Ba8IrAu2 (space group C2/m), gold-197 Mössbauer spectra | DFT-r2SCAN | quadrupole splitting (Au): 0.32 mm/s | field gradient Vzz (Au): 2.96 ×10²¹ V/m² | field gradient's asymmetry (Au): 0.27
GdOs2B2 (space group Fddd), osmium-189 Mössbauer spectra | DFT-r2SCAN | quadrupole coupling (Os): 22.87 mm/s | field gradient Vzz (Os): 32.1 ×10²¹ V/m² | field gradient's asymmetry (Os): 0.65
RbOsIrP2 (space group I-4m2), osmium-189 Mössbauer spectra | DFT-r2SCAN | quadrupole coupling (Os): 13.00 mm/s | field gradient Vzz (Os): 18.3 ×10²¹ V/m² | field gradient's asymmetry (Os): 0.00
WO(P2O7) (space group C2/m), Cu_i center | r²SCAN+rVV10 with HSE06 band edges (remark: further charges may be stable) | transition level above valence band (+3/+2): 0.33 eV | transition level below conduction band (+3/+2): 3.26 eV
LaSb3O9 (space group Cmcm), V_La center | r²SCAN with HSE06 band edges | zero phonon line (electron capture at charge -2): 1.99 eV | relaxation energy (electron capture at charge -2): 1.19 eV | mean phonon energy (electron capture at charge -2): 65 meV | lower bound on the Huang Rhys factor (electron capture at charge -2): 18.2 | classical barrier to nonradiative capture (electron capture at charge -2): 0.13 eV | emission peak if radiative (electron capture at charge -2): 0.80 eV
Li2AgNpSe4 (space group P2/m) | DFT-r2SCAN | volume: 22.0 Å³ per atom
PrAu3Al7 (space group R-3c) | DFT-r2SCAN | field gradient Vzz (Au): -6.50 ×10²¹ V/m² | field gradient's asymmetry (Au): 0.78 | quadrupole coupling size (Au): 85.9 MHz | highest NQR line (Au): 47.1 MHz
Hf3Ir2CuAl3 (space group P-62m) | DFT-r2SCAN | quadrupole coupling size (Ir): 816 MHz | highest NQR line (Ir): 408 MHz
LaVO4 (space group P21/c), Si on V's site, in the growth that favours it most | r²SCAN with HSE06 band edges (remark: further charges may be stable) | formation energy with Fermi level at valence band top (charge 0): 1.49 eV | formation energy with Fermi level at valence band top (charge -1): 2.96 eV
hcp Y (space group P63/mmc) | vdW-DF3-opt2 | isotropic shear modulus: 26.1 GPa | isotropic Young's modulus: 65.1 GPa | isotropic Poisson's ratio: 0.244 | elastic constant C12: 24.2 GPa [experimental value: shear modulus 25.6 GPa (hexagonal), Young's modulus 63.5 GPa (hcp, 298 K), Poisson's ratio 0.24 (polycrystal, 298 K), C12 28.5 GPa (hcp, single crystal, 350 K)]
TiIrSi (space group Pnma) | DFT-r2SCAN | lowest plasmon: 21.02 eV | width of hyperbolic range: 0.00 eV
Sc2CBi (space group R-3m) | DFT-r2SCAN | daylight through a 10 nm film: 30 %
TaMn2Pt (space group P4/mmm) | r²SCAN + spin-orbit coupling | magnetic anisotropy constant: -1.20 MJ/m³ | magnetic anisotropy energy: -0.22 meV per magnetic atom
cubic lead sulfide (111) covered by orthorhombic silver(III) oxide (110) | r²SCAN+rVV10 with HSE06 band edges (remark: this method missed its lab check) | valence offset (film less substrate): -1.56 eV | conduction offset (film less substrate): -0.19 eV
La3Au2Sb3 (space group P6_3/mmc), gold-197 Mössbauer spectra | r²SCAN+rVV10 | quadrupole splitting (Au): -0.46 mm/s | field gradient Vzz (Au): -4.34 ×10²¹ V/m² | field gradient's asymmetry (Au): 0.00
Fe2RhO6 (space group P4_2/mnm) | DFT-r2SCAN | Curie Weiss temperature: 171 K
Sr6Al7O16F (space group I-42d), Fe_Al center, Wyckoff 16e, x = 0.02, y = 0.73, z = 0.39 | r²SCAN with HSE06 band edges | transition level above valence band (+2/+1): 0.48 eV | transition level below conduction band (0/-1): 0.52 eV
CoPt3 (space group Pm-3m) | r²SCAN0 | formation energy: -0.42 eV per atom
Cu2HgSiSe2S2 (space group C2) | GW (G₀W₀@r²SCAN) | calculated least direct gap: 1.13 eV | calculated band gap with spin-orbit coupling: 1.13 eV | calculated least direct gap with spin-orbit coupling: 1.13 eV
Fr3Mn2O8 (space group R-3m) | DFT-r2SCAN | spin wave stiffness: 301 meV Å² | exchange stiffness: 0.44 pJ/m
Zr6TiRh5 (space group Immm) | r²SCAN + spin-orbit coupling | orbital moments (spins along c, Ti): -0.025 μB | orbital moments (spins along a, Ti): -0.026 μB
LaPd6Au (space group P4/mmm), gold-197 Mössbauer spectra | DFT-r2SCAN | quadrupole splitting (Au): -0.34 mm/s | field gradient Vzz (Au): -3.21 ×10²¹ V/m² | field gradient's asymmetry (Au): 0.00
Ba2RhIrGa6 (space group C2/m) | DFT-r2SCAN | field gradient Vzz (Ir): -9.94 ×10²¹ V/m² | field gradient's asymmetry (Ir): 0.69 | quadrupole coupling size (Ir): 196 MHz | highest NQR line (Ir): 106 MHz
cubic gallium phosphide (110) covered by cubic germanium(110) | r²SCAN+rVV10 with HSE06 band edges (remark: this method missed its lab check) | conduction offset (film less substrate): -0.38 eV [experimental value: the interface of Ge with GaP: conduction band offset 0.77 eV (in size, (110) face, amorphous Ge on GaP(110), photoemission)]
Hg2(AsO4)F (space group C2/c), La_Hg center, Wyckoff position 8f (0.05, 0.25, 0.49), chemical potentials set by the host's decomposition products | r²SCAN with HSE06 band edges (remark: further charges may be stable) | formation energy with Fermi level at valence band top (charge +1): -0.40 eV
MnPdRuO6 (space group C2/c) | DFT-r2SCAN | Curie temperature: 244 K | mean field temperature: 360 K | magnon bandwidth: 74 meV | spin wave stiffness: 718 meV Å² | exchange stiffness: 3.0 pJ/m
CsCeCuS3 (space group Cmcm) | GW (G₀W₀@r²SCAN) | calculated least direct gap: 1.79 eV | quasiparticle weight at conduction bottom: 0.50 | calculated band gap with spin-orbit coupling: 1.66 eV | calculated least direct gap with spin-orbit coupling: 1.71 eV
BaTeSe (space group Imm2), electrons | HSE06 + spin-orbit coupling | highest power factor over relaxation time (600 K): 1.5 ×10¹⁰ W/(m K² s)
Mn3SbTe3 (space group P6_3/m) | r²SCAN + spin-orbit coupling | magnetic anisotropy constant: 1.95 MJ/m³ | magnetic anisotropy energy: 0.77 meV per magnetic atom
cubic Bi12GeO20(100) covered by trigonal silica(01-11) | r²SCAN+rVV10 | work of separation: 1.36 J/m² | interface dipole: 2.17 eV
Sr2FeOsO6 (space group Fm-3m) | r²SCAN + spin-orbit coupling | orbital moments (spins along c, Os): -0.099 μB | orbital moments (spins along c, O): -0.011 μB | orbital moments (spins along a, Fe): 0.028 μB | orbital moments (spins along a, Os): -0.081 μB | orbital moments (spins along a, O): 0.017 μB
film of vanadium on Ga2AsP(001) | DFT-r2SCAN | interface energy: -0.07 J/m²